First-principles data

| Formula | Symmetry | Theory | Formation energy per atom [eV per atom] | measured |
|---|---|---|---|---|
| ScCoC2 | Amm2 | r²SCAN | -0.35 | - |
| As1 Te2 Tl1 | P2<sub>1</sub> | r²SCAN | -0.12 | - |
| TiAlSi | Cmcm | r²SCAN | -0.50 | - |
| SbOF | P21/m | r2SCAN+D4 | -1.91 | - |
| AcPb2Bi | P4/mmm | r²SCAN | -0.55 | - |
| rock-salt AgO | - | r²SCAN | -0.04 | AgO (P21/c): formation enthalpy -12.15 kJ/mol (298 K) |
| Al(SCN)S | C2/m | r2SCAN+rVV10 | -0.47 | - |
| Ga3 Ta1 | I4/mmm | GGA-PBE | -0.16 | - |
| Ti2Sn | P63/mmc | r²SCAN | -0.37 | - |
| Ac1 Ni1 | P6<sub>3</sub>/mmc | GGA-PBEsol | -0.24 | - |
| LiPbPO4 | Cc | GGA-PBEsol | -2.13 | - |
| Ag2 Bi1 Pb1 Rb4 | Amm2 | r2SCAN+rVV10 | -0.23 | - |